reaction Ru(C2H5)Cp(CO)2* → Ru(cyclo[CCHCHCHCH])(C2H5)(CO)2* + H* on Ru(0001) precovered with 10.1 O per nm², 1.59 nm² surface supercell | rev-vdW-DF2 (remark: this method missed its lab check on clean surfaces' barriers; any barrier to entering the layer is left out) | saddle-point energy with respect to the gaseous reactant 0.01 eV
amorphous AlF3, reaction Al* + 3 F* + 2 SiH4(g) → Al vacancy + AlH2F(g) + 2 SiH3F(g) at a top Al atom (originally bonded to 5 F), 1.39 nm² cell | HSE06-D3(BJ)//r2SCAN+rVV10 (remark: r2SCAN+rVV10 missed its lab check on which materials etch; one site of one small amorphous model) | overall ΔE per removed atom 5.04 eV
BN* + * → B* + N* on Si-terminated NiSi2(111), with * a surface site | harmonic transition-state theory on rev-vdW-DF2 (remark: this method missed its lab check on barriers; the surface itself rearranges; a lower minimum than the products' lies just after the saddle) | log10(k_rev/s⁻¹) at 300 °C, per site at unit coverages 11.0
gas-phase dissociative electron attachment e⁻ + RuMeF2 → RuF2 + CH3⁻ | r2SCAN-D4//ωB97X-D3(BJ) (remark: not checked against measurements) | thermodynamic threshold (T = 0 K) 2.19 eV
OH- and H-passivated Si(100)-2×1 (one of each per dimer, OH lining one side of the row and H the other), surface Si atom (bonded to 2 Si, and to N and F of the adsorbate; 2.9 Å below the adsorbate-free surface's top heavy atom) beside reacted NF3 (split into N (on Si) and 3 × F (on Si)), surface coverage 0.85 nm⁻² | r2SCAN+rVV10 (remark: other products may be lower) | lower end of the Si–Si bond-length range 2.35 angstrom | upper end of the Si–Si bond-length range 2.38 angstrom | Si(surface)-N(adsorbate) bond distance 1.72 angstrom | Si(surface)-F(adsorbate) bond distance 1.82 angstrom
gas-phase ligand exchange SiH3N(CH3)2 + Al(N(CH3)2)3 → SiH2(N(CH3)2)2 + AlH(N(CH3)2)2 | PW6B95-D3(BJ)//ωB97X-D3(BJ) (remark: not checked against measurements; the saddle lies below the separated products; a lower saddle may exist) | activation enthalpy ΔH‡ at 298 K for the singlet pathway from isolated reactants -14.4 kJ/mol
zinc-blende CdS (F-43m, cubic), nitrogen dopant on a sulfur site | r2SCAN with HSE06 band edges (remark: a charge may not be stable; this method missed its lab check) | transition level ε(+3/+2) measured from the VBM 0.18 eV | transition level ε(+3/+2) measured down from the CBM 1.92 eV
Y:HfO2, monoclinic P21/c, with Y on 6.25% of cation sites, compensating V_O on 1.56% and uncompensated V_O on 1.56% of O sites, σ = 0, single SQS configuration, Hf30Y2O62 | DFT (LDA) (remark: not checked against measurements) | one third of the trace of the static dielectric tensor at fixed strain 17.7 | average high-frequency dielectric constant ε_∞ 5.17 | lowest principal clamped static permittivity ε^S 14.7 | intermediate principal value of the clamped static dielectric tensor 18.4 | largest eigenvalue of the static dielectric tensor at fixed strain 20.0
[GaF2(H2O)4]+ + F- = [GaF3(H2O)3] + H2O (aqueous) | ωB97M-V/SMD//B3LYP-D4 with 12 explicit outer waters (remark: this method missed its lab check; the method's mean absolute error on like measurements is 1.8 log units) | log stability constant (log₁₀ K) at 25 °C 3.6 | standard molar Gibbs energy of reaction at 25 °C -20.4 kJ/mol
β-Ga2O3 film (C2/m phase, (100) orientation, free-standing, 2 cation layers), indexing cell: 12.2 × 3.0 × 5.8 Å, adsorbates: none | r2SCAN+rVV10 (remark: not checked against measurements) | separation of cation layers 1 and 2 (layer 1 outermost, mean of the two faces) 2.961 angstrom
MoCl4* dissociation to MoCl3* + Cl* on O/Mo(110) with 10.7 O atoms/nm², 1.12 nm² surface supercell | harmonic transition-state theory on optB88-vdW//rev-vdW-DF2 (remark: the same calculation in rev-vdW-DF2 missed its lab check on clean surfaces' barriers; the layer has a lower arrangement that the search missed; may be too fast, as any rise to the separated fragments isn't counted) | log10 γ (reaction probability per gas-phase collision with the surface, no blocking by the layer, 300 °C) 0.0
gaseous N,N'-di-tert-butylacetamidine (HtBu-amd), C atom (bonded to 2 N and C), isolated molecule | PBEsol ΔSCF on r2SCAN+rVV10 geometries | vacuum-referenced C 1s core-level binding energy calibrated against one experimental peak 291.87 eV | C 1s XPS peak shift in binding energy, referenced to C with 4 bonded H neighbours in CH4 vapour 1.03 eV